Simulation summary

## Co2Pt2Cu (space group Imm2, #44), (110)-oriented surface, 6.4-Å-thick slab
DFT-HSE06 results
remark: doubtful: the run may have ended in a false, metastable or unconverged electronic or spin state
total magnetic moment per atom: 1.00 μB per atom

## CoCu5Al (space group R3m, #160)
DFT-r2SCAN results
total magnetic moment per atom: 0.27 μB per atom

## Mn3SnN (space group Cmcm)
DFT-PBEsol results
total magnetic moment per atom: 1.20 μB per atom
experiment: Mn3SnN (perovskite, Pm-3m): saturation moment per atom = 0.396 μB (ferromagnetic, per Mn atom)

## MgVN2 (space group R-3m, #166), (10-10)-oriented surface, 4.2-Å-thick slab
DFT-r2SCAN results
total magnetic moment per atom: 0.05 μB per atom

## InCrO3 (space group Pnma, #62), (001)-oriented surface, 7.7-Å-thick slab
DFT-HSE06 results
remark: not the ground state
total magnetic moment per atom: 0.60 μB per atom

## RhCo3 (space group Pm-3m, #221), (311)-oriented surface, 5.4-Å-thick slab
BLYP results
total magnetic moment per atom: 1.57 μB per atom

## FeNi4, film, in (100) orientation,, ~7 Å thick ({211} of the parent cubic lattice), outermost Ni replaced by Pt
DFT-r2SCAN results
total magnetic moment per atom: 1.12 μB per atom

## VAl5 (space group P6_322, #182), (10-10)-oriented surface, 8.4-Å-thick slab
DFT-r2SCAN results
total magnetic moment per atom: 0.30 μB per atom

## WMn2Si (space group Fm-3m, #225), (110)-oriented surface, 8.1-Å-thick slab
DFT-PBEsol results
total magnetic moment per atom: 0.26 μB per atom

## NiMoO4 (space group Cmcm), (110) surface, 14.1 Å film
r2SCAN+rVV10 results
remark: doubtful: the run may have ended in a false, metastable or unconverged electronic or spin state
total magnetic moment per atom: 0.44 μB per atom

## MnFeNi2 (space group Pmmm), (110) surface, 4.0 Å film
DFT-PBEsol results
remark: not the ground state; doubtful: the cells may differ in a second way, such as a distortion that only some of them made, so their differences needn't come from the stated change
total magnetic moment per atom: 1.96 μB per atom

## TiNbVSn (space group F-43m), (110) surface, 6.8 Å film
DFT-r2SCAN results
remark: doubtful
total magnetic moment per atom: 0.33 μB per atom

## ordered Mn3Si0.75Ge0.25 (space group Pm-3m, #221)
DFT-HSE06 results
remark: doubtful: the run may have ended in a false, metastable or unconverged electronic or spin state
total magnetic moment per atom: 0.75 μB per atom

## Cs2NiCl5 (space group I4mm, #107), (100)-oriented surface, 18.0-Å-thick slab
HISS results
total magnetic moment per atom: 0.12 μB per atom

## MnHfSb2 (space group P-3m1, #164), (10-10)-oriented surface, 3.4-Å-thick slab
HSE12 results
total magnetic moment per atom: 1.22 μB per atom

## CrIrCo2 (space group Cmcm), (001) surface, 4.0 Å film
DFT-PBEsol results
remark: doubtful
total magnetic moment per atom: 0.37 μB per atom

## UPdIn (space group P-62m, #189), (10-10)-oriented surface, 6.2-Å-thick slab
r2SCAN+SOC results
total magnetic moment per atom: 1.01 μB per atom

## Pu4Bi3Sb (space group Pm-3m, #221)
DFT-PBEsol results
total magnetic moment per atom: 2.53 μB per atom

## MnCo5Ga6 (space group Immm, #71), (001)-oriented surface, 12.0-Å-thick slab
DFT-r2SCAN results
total magnetic moment per atom: 0.65 μB per atom

## Rb2Ni3S4 (space group Fmmm, #69), (110)-oriented surface, 7.5-Å-thick slab
DFT-r2SCAN results
total magnetic moment per atom: 0.15 μB per atom

## ZrMnPt2 (space group I4/mmm, #139), (100)-oriented surface, 12.0-Å-thick slab
mBEEF results
total magnetic moment per atom: 1.04 μB per atom

## 1T-VSe2 (space group P-3m1)
BEEF-vdW results
remark: doubtful: it relaxed to a cell whose proportions differ from the given one's by over 8%
total magnetic moment per atom: 0.26 μB per atom

## FeIr2 (space group P-3m1, #164)
DFT-r2SCAN results
total magnetic moment per atom: 1.00 μB per atom

## UIrAl (space group P-62m, #189), (10-10)-oriented surface, 5.9-Å-thick slab
DFT-PBEsol results
total magnetic moment per atom: 0.71 μB per atom

## FeCo2Pt (space group P4mm, #99)
PBEsol+SOC results
total magnetic moment per atom: 1.57 μB per atom

## Co2Cu2Ag3Al (space group P4mm, #99)
BEEF-vdW results
total magnetic moment per atom: 0.20 μB per atom

## U3RuRh2Sn3 (space group P-6, #174)
PBEsol+SOC results
total magnetic moment per atom: 0.53 μB per atom

## Cs2KCr3Te6 (space group C2/m, #12)
DFT-PBEsol results
total magnetic moment per atom: 0.75 μB per atom

## Co3PtNi2 (space group I4_1/amd, #141), (001)-oriented surface, 5.3-Å-thick slab
SOGGA results
remark: doubtful
total magnetic moment per atom: 1.29 μB per atom

## SrCuMnTe3 (space group P2_1/m, #11)
r2SCAN+rVV10 results
total magnetic moment per atom: 0.69 μB per atom

## Rb2OsF6 (space group Fm-3m), (110) surface, 12.2 Å film
DFT-HSE06 results
total magnetic moment per atom: 0.22 μB per atom

## Co2PdNi (space group P-6m2, #187), (11-20)-oriented surface, 7.7-Å-thick slab
vdW-DF2 results
total magnetic moment per atom: 1.15 μB per atom